Simulation summary

A tin atom occupying a tantalum lattice site in Ta5N6 [P63/mcm, hexagonal] (lowest-energy inequivalent site) was studied in PBEsol on r2SCAN geometries (remark: not checked against measurements), where its solution energy of Sn relative to bulk Sn and bulk Ta equals 4.54 eV.
An aluminum–tungsten defect pair (Al_Zr–W_Hf) in ordered Hf0.5Zr0.5O2 [Pc, monoclinic] (polar orthorhombic phase, Hf and Zr in alternate (001) planes, charge -3, spin 1, about C1 symmetry, nucleus: O with 1 Hf at 2.03 Å, 1 Zr at 2.08 Å and 1 W at 2.10 Å, 2.1 Å from the atom with the most spin) was studied in PBEsol on HSE06 geometries (remark: the sign means little, as η is near 1), where its nuclear quadrupole coupling constant of ¹⁷O equals -2.41 MHz.
La on In's site in bixbyite In2O3 [Ia-3] (C2-symmetric In site, charge +2, no free-carrier scattering, 1e20 defects/cm³) was studied in PBEsol (partly with r2SCAN force constants) + T-matrix and Boltzmann transport (remark: the same calculation in r2SCAN missed its lab check on dopants that give free carriers; the defect's scattering is probably a little low; rough, as an atom is too loosely held to be harmonic), where its lattice thermal conductivity at room temperature with a boundary scattering length of 20 nm equals 2.84 W m-1 K-1, its lattice thermal conductivity at room temperature with a boundary scattering length of 100 nm equals 3.93 W m-1 K-1 and its lattice thermal conductivity at room temperature with a boundary scattering length of 1000 nm equals 5.60 W m-1 K-1.
Within r2SCAN+rVV10//rev-vdW-DF2, N2H4* dissociation to 2 NH2* on the Mo(321) surface covered with 2.7 CH2CHCH2 per nm² (1.11 nm² of surface per periodic cell) (remark: the same calculation in rev-vdW-DF2 missed its lab check on clean surfaces' barriers; any barrier to entering the layer is left out) is found to have a saddle-point energy with respect to the gaseous reactant of -1.29 eV.
A Ga atom (bonded to 4 O; 2.70 Å from the defect) at an O vacancy (charge +2; the missing O was bonded to 4 Ga; nearest metals Ga at 2.1 Å, Ga at 2.3 Å, Ga at 2.4 Å, Ga at 2.7 Å and Ga at 3.1 Å) in amorphous In-Ga-O with In:Ga = 1:5 was studied in HSE06 on r2SCAN geometries (remark: such values missed their lab check; a learned potential made the glass; includes a lasting rearrangement of the glass), where its ⁷¹Ga QCC (C_Q) equals -15.5 MHz.
A technetium atom occupying a titanium lattice site in rutile titanium(IV) oxide [P42/mnm, tetragonal] (net magnetization 1 μB (q = +2), 2 μB (q = +1)) was studied in DFT-r2SCAN (remark: depends on the cell's size; from an extrapolated curve; such barriers missed their lab check, and real ones can be far lower), where its classical electron capture barrier at charge +2 from the configuration coordinate diagram equals 0.13 eV.
Within HSE06 ΔSCF on r2SCAN+rVV10 geometries, a C atom (bonded to H, C and N; one of 2 alike) of intact adsorbed pyridine on clean Si(111)-(2×2) adatom–rest-atom surface (surface concentration Γ = 0.65 nm⁻²) (remark: the real surface's full reconstruction is left out; less sure, as electrons probably drifted into a level that the hole pulls down) is found to have a binding energy E_b of the carbon 1s level with respect to the vacuum level of the surface without adsorbates (calibrated to one measured line) of 289.66 eV.
the reactant complex of the gas-phase abstraction Rh(EtCp)(CO)2 + NH2 → Rh(cyclo[C(CHCH3)CHCHCHCH])(CO)2 + NH3 (multiplicity: doublet) was studied in ωB97M-V//ωB97X-D3(BJ) (remark: not checked against measurements), where its enthalpy at 298 K with respect to the infinitely separated reactants equals -12.8 kJ mol⁻¹.
One CO2 molecule in amorphous-phase GeSe2 (in the limiting constriction of one cell, whose centre lies 2.62 Å from the nearest atom of the undistorted network, shortest contact 2.85 Å for O···Se) was studied in PBE0-D3(BJ) on r2SCAN+rVV10 geometries (remark: not checked against measurements; a learned potential made the glass; the top is approximate, as no saddle converged), where its permeation barrier (highest point on the lowest-barrier path through the glass, relative to the free gas) equals 0.20 eV and its activation energy for diffusion, from the most stable site to the top of the easiest path through the glass equals 0.56 eV.
Within DFT-PBEsol, the band of the bend of OH bonded to Hf and Si (one mode per cell) at the reacting site before the step O-HfCl3* + H2O2 → O-HfCl2(OOH)* + HCl (earlier: HfCl4 binds at O-H and loses Cl as HCl) on hydroxylated α-cristobalite SiO2(101) (single silanols, 4.9 OH/nm²) (cell covering 1.6 square nanometres) (remark: such values missed their lab check in r2SCAN+rVV10) is found to have a harmonic vibrational frequency of 1152 cm-1.
An In atom (bonded to 6 O; 3.97 Å from the defect) at an O vacancy with one H 4.2 Å away (charge -1; as H on metal; the missing O was bonded to 2 In and 2 Ga; the metals nearest to the vacant site are In at 1.6 Å, Zn at 1.8 Å, Ga at 1.9 Å, Ga at 3.1 Å and Ga at 3.6 Å) in amorphous indium gallium zinc oxide with an atomic ratio of In:Ga:Zn = 2:3:1 was studied in LAK on r2SCAN geometries (remark: such values missed their lab check, which had only other elements; a learned potential made the glass; it may ionize in a larger cell; metals trap two of the electrons, and in HSE06 such forms are almost never as stable as charge +1), where its QCC C_Q for In-115 equals -215 MHz.
Within PBEsol on r2SCAN+rVV10 geometries, an unsupported (-111) nanosheet comprising 6 cationic layers of m-Hf0.5Zr0.5O2 (P21/c) (Hf/Zr alternating plane by plane, clean surfaces, 2 substitutional Ga at Hf sites with 1 O vacancy in a 44 Å² lateral cell, dopants in the surface cation layer) (remark: not checked against measurements) is found to have a Ga incorporation energy per Ga (β-Ga2O3 in, monoclinic HfO2 out) of 0.460 eV per Ga and a dopant-induced shift in the vacuum-level step ΔE_vac (dopant side minus far side) of 0.16 eV.
Within DFT-r2SCAN, an O atom (bonded to 1 In, 1 Ga and 2 Zn; 3.44 Å from the defect) at an O vacancy (charge 0; the missing O was bonded to 1 In and 2 Zn; nearest metals Zn at 1.8 Å, In at 1.8 Å, Zn at 1.8 Å, In at 3.4 Å and In at 3.4 Å) in amorphous indium gallium zinc oxide with an atomic ratio of In:Ga:Zn = 1:3:2 (remark: not checked against measurements; a learned potential made the glass; with the core hole its sign may differ) is found to have an O 1s binding energy shift in the initial-state approximation, relative to the O mean in the pristine film of 0.58 eV and an initial-state O 1s core-level binding energy shift relative to the same atom in the defect-free structure of -0.05 eV.
CH3CCH(ads) → CH3CC(ads) + H(ads) on CoSi2(110) with mixed Co/Si termination was studied in RPBE//rev-vdW-DF2, where its transition-state energy relative to the adsorbed reactant equals 1.79 eV and its saddle-point energy with respect to the gaseous reactant equals 0.09 eV.
Within PBEsol (partly with r2SCAN force constants) + T-matrix and Boltzmann transport, a boron atom occupying an oxygen lattice site in wurtzite beryllium monoxide (defects of charge -3 at 1×10²⁰ cm⁻³, no scattering by free electrons or holes, mean over crystal directions) (remark: the same calculation in r2SCAN missed its lab check on dopants that give free carriers; the defect's scattering is probably a little low) is found to have a κ_L (300 K, defect IFC perturbation only) of 142 W m-1 K-1.
Within DFT-HSE06, silicon in an interstitial position in diarsenic triselenide (As2Se3) [C2/m, monoclinic] (atoms exchanged with reservoirs of the pure elements) (remark: a lower state may be missing; not checked against measurements) is found to have a defect formation energy ΔH_D,q (q = 0, E_F = E_V) of 0.65 eV.